Simulation summary

| Compound | Symmetry | Case | Theory | Remark | Result |
|---|---|---|---|---|---|
| Ta4MoC4(1 0 0) surface | #87 | 6.9 Å slab | PBEsol | - | surface energy 2.98 J/m² |
| Hf3CoGe2 | #62 | - | PET-OMat-S (machine-learned potential) | - | lowest optical phonon at the zone centre (negative if imaginary) 40.34 cm⁻¹ |
| Ca2In2Bi3 | - | (001) film, about 10 Å thick ({0001} on the underlying hexagonal axes), with Ga for the outermost In | PBEsol | doubtful | work function 4.38 eV |
| LaPt4CuGa2(11-20) surface | #166 | 4.2 Å slab | HSE06 | - | work function 4.54 eV |